Simulation summary

ZrRu4Si3 [P4/mmm]
functional: DFT (PBEsol)
heat of formation: -0.73 eV/atom

NbPt3 [P63/mmc]
functional: PET-OMat-S (machine-learned potential)
heat of formation: -0.64 eV/atom

LuScS₂O₆ClF [Pm]
functional: DFT (PBEsol)
heat of formation: -2.33 eV/atom

Bi2Sb2SeSTe4 [P2/m]
functional: DFT-LDA
heat of formation: -0.23 eV/atom

kesterite-type Cu₂ZnGeS₄
functional: DFT-LDA
heat of formation: -0.61 eV/atom

TaW6 [R-3m]
functional: DFT (PBEsol)
heat of formation: -0.06 eV/atom

CaNiRuGe₂ [I4̄m2]
functional: HSE06 hybrid DFT
remark: doubtful: it includes the strain energy of another functional's geometry
heat of formation: -0.59 eV/atom

Zn₂ScAl₃O₈ [R3̄m]
functional: DFT (PBEsol)
heat of formation: -2.73 eV/atom

SnPt2S4Se2 [P3m1]
functional: r²SCAN+rVV10
remark: doubtful: it includes the strain energy of another functional's geometry
heat of formation: -0.48 eV/atom

CaLaAl₂Si₂ [P3̄m1]
functional: PET-OMAD-S (machine-learned potential)
heat of formation: -0.48 eV/atom

Al₆N₂P₃As [P3m1]
functional: r²SCAN+SOC
heat of formation: -0.68 eV/atom

Ta₂NbWRu₂ [Cmmm]
functional: HSE06 hybrid DFT
heat of formation: -0.42 eV/atom

Rb₃Cu₂I₅ [Immm]
functional: r2SCAN meta-GGA
heat of formation: -1.18 eV/atom

TiTaWAl [F4̄3m]
functional: RPA@r²SCAN
heat of formation: -0.17 eV/atom

NaCs₄NBr₂ [R3̄m]
functional: MACE-MPA-0 (machine-learned potential)
heat of formation: -0.57 eV/atom

Pd₃In₂S₂ [R3̄m]
functional: vdW-DF3-opt1
remark: doubtful: it includes the strain energy of another functional's geometry
heat of formation: -0.53 eV/atom